Computed values

Q: What does DFT-PBEsol give for TaVC2 (space group R-3m, no. 166)?
A: The E_f is -0.57 eV/atom.

Q: What does HSE06+D3 give for C12As4N12IF31 (space group P1)?
A: The calculated E_gap is 3.85 eV.